## O monovacancy near the interface of Al₂O₃-capped, In-terminated InAs(001), (1 Al, 2 In)-coordinated site in InAs, d = 0.2 Å from interface 2, lower cation-terminated (001) face in contact with Al₂O₃
HISS results
remark: one site in one model; shallow levels aren't counted; includes a wider rearrangement of the stack
sole stable charge state within the InAs band gap: 2 e